First-principles data

We ran r2SCAN on gamma-MgH2 [Pbcn] (+1.6% uniaxial strain along [010]) and found that its hole effective mass (harmonic mean over directions) is 1.252 m_0, its energy relative to the unstrained structure is 0.534 meV per atom and its uniaxial stress (+ tensile, − compressive) is 1.247 GPa.

We ran r2SCAN on K2SrZn2Se3S [P1, #1] and found that its mean atomic volume is 28.2 Å^3/atom.

We ran LDA (VWN) on manganese aluminum boride MAB phase [Cmmm, #65] and found that its net magnetization is 0.11 μB per atom.

We ran PBEsol on In7AlN8 [Amm2, #38] and found that its mean atomic volume is 14.8 Å^3/atom.